Q: What does r²SCAN give for a Be–S defect pair (Be(Si)–S(C)) in 4H-SiC?
A: The transition level above valence band (+1/0) is -0.17 eV.

Q: What does HSE06 give for the (10-12) CaPdTeO6 surface in P-31c (outermost layer 2 O, subsurface 2 O and PdTe, from the bulk band edges)?
A: The ionization potential is 8.35 eV.

Task: estimate the r²SCAN result for Be2Ge2AsP3 in C2.
Answer: volume 18.0 Å³/atom

Q: What does r2SCAN+rVV10 give for a neutral Cd vacancy in MgCd4S5 in R3m (site 3a at 0 0 0.8, Cd-rich)?
A: The formation energy is 4.30 eV.